DFT results

crystal & symmetry & case & method & remark & result \\
\hline
Ta2O5 & Pmmn & +2.25% biaxial strain in the (001) plane & PBE & doubtful: it includes the strain energy of another functional's geometry & strain-induced change in total energy -11.76 meV per atom \\
TiTaRu2 & P4/mmm & -1% strain applied along the [001] axis & SevenNet-l3i5 (machine-learned potential) & - & strain-induced change in total energy 0.451 meV per atom; uniaxial stress (+ tensile, − compressive) -0.989 GPa \\
HfO2 (hafnia) & P42/nmc & biaxially strained by -1.5% in the (001) plane, cell otherwise fixed & SCAN & - & strain-induced change in total energy 11.65 meV per atom; ⟨σ∥⟩ (tension positive) -10.78 GPa \\
Ti2PtPdSi2 & Pmn21 & +3% biaxial strain in the (100) plane, other dimensions held & PBE & - & strain-induced change in total energy 30.69 meV per atom; ⟨σ∥⟩ (tension positive) 10.40 GPa \\
calcium-ferrite-type CaCo2O4 & - & uniaxial strain ∥ [100]: +1%, transverse dimensions constant & PBEsol & - & strain-induced change in total energy 0.834 meV per atom; uniaxial stress (+ tensile, − compressive) 3.317 GPa \\
TaVO5 & Pmn21 & -0.8% (010) biaxial strain & WC & - & strain-induced change in total energy 1.910 meV per atom; ⟨σ∥⟩ (tension positive) -3.058 GPa \\
InAlO3 & R32 & -1.5% (11-20) biaxial strain & MACE-MPA-0 (machine-learned potential) & - & strain-induced change in total energy 4.813 meV per atom; ⟨σ∥⟩ (tension positive) -4.870 GPa \\
FeCo3 & P4/mmm & biaxially strained by +2% in the (001) plane, cell otherwise fixed & MACE-MPA-0 (machine-learned potential) & doubtful: it relaxed to a cell whose proportions differ from the given one's by over 8% & strain-induced change in total energy 9.481 meV per atom; ⟨σ∥⟩ (tension positive) 6.607 GPa \\
TiNb2MoN4 & P-3m1 & -1.5% (0001) biaxial strain & PET-OMat-S (machine-learned potential) & - & strain-induced change in total energy 9.137 meV per atom; ⟨σ∥⟩ (tension positive) -9.517 GPa \\
Hf2ZrTi2S10 & - & sheet, +1% uniaxial strain in its plane, at right angles to a shortest lattice vector & SevenNet-l3i5 (machine-learned potential) & - & strain-induced change in total energy 0.726 meV per atom; uniaxial membrane stress (negative in compression) 0.628 N/m \\
Sr2TiSnO6 & I4/m & +2% uniaxial strain along [001] & rigid-ion Morse (force field) & doubtful & strain-induced change in total energy 2.877 meV per atom; uniaxial stress (+ tensile, − compressive) 3.495 GPa \\
sphalerite (zinc sulphide) & - & biaxially strained by +2% in the (111) plane, cell otherwise fixed & PET-OMAD-S+D3(BJ) (machine-learned potential) & - & strain-induced change in total energy 8.787 meV per atom; ⟨σ∥⟩ (tension positive) 3.591 GPa \\
TiSnSe4 & - & nanosheet, both in-plane lattice constants changed by +1.6% & PBEsol & - & strain-induced change in total energy 4.049 meV per atom; mean in-plane stress (σxx + σyy)/2 (negative in compression) 1.171 N/m \\
HgZnS2 & P2 & +1.2% strain applied along the [001] axis & PET-OMAD-S (machine-learned potential) & - & strain-induced change in total energy 0.594 meV per atom; uniaxial stress (+ tensile, − compressive) 0.796 GPa \\
TaVP2 & C2 & +1% (001) biaxial strain & PBEsol & - & strain-induced change in total energy 3.926 meV per atom; ⟨σ∥⟩ (tension positive) 4.397 GPa \\
ZrTi3O8 & Cm & -3% (010) biaxial strain & rigid-ion Morse (force field) & - & strain-induced change in total energy 27.77 meV per atom; ⟨σ∥⟩ (tension positive) -13.01 GPa \\
IrPtNi6Si8 & Pm & +2.4% (001) biaxial strain & PET-OMat-S (machine-learned potential) & - & strain-induced change in total energy 11.04 meV per atom; ⟨σ∥⟩ (tension positive) 5.528 GPa \\
MnS2 (manganese disulfide) & Pa-3 & -1.5% strain applied along the [111] axis & MACE-MPA-0 (machine-learned potential) & - & strain-induced change in total energy 1.776 meV per atom; uniaxial stress (+ tensile, − compressive) -2.768 GPa \\
ScInAl2N4 & I-4 & -2% (001) biaxial strain & LDA & - & strain-induced change in total energy 5.970 meV per atom; ⟨σ∥⟩ (tension positive) -4.051 GPa \\
SnSiGe2 & P3m1 & +2.4% strain applied along the [11-20] axis & PET-MAD-S 1.6+D3(BJ) (machine-learned potential) & - & strain-induced change in total energy 3.710 meV per atom; uniaxial stress (+ tensile, − compressive) 2.012 GPa \\
ZnHgTe2 & R3m & -1% biaxial strain in the (0001) plane & r²SCAN+SOC & - & strain-induced change in total energy 1.632 meV per atom; ⟨σ∥⟩ (tension positive) -0.840 GPa \\
YTlBr4 & Cmmm & +1.5% uniaxial strain along [001] & PET-OMAD-S (machine-learned potential) & - & strain-induced change in total energy 0.643 meV per atom; uniaxial stress (+ tensile, − compressive) 0.365 GPa \\
CsSrCl3 (cesium strontium chloride) & Cm & uniaxial strain ∥ [100]: +1.5%, transverse dimensions constant & PBEsol & - & strain-induced change in total energy 0.591 meV per atom; uniaxial stress (+ tensile, − compressive) 0.483 GPa \\
FeIrNi2 & Pmm2 & +1% strain applied along the [010] axis & MACE-MPA-0 (machine-learned potential) & - & strain-induced change in total energy 0.822 meV per atom; uniaxial stress (+ tensile, − compressive) 2.165 GPa \\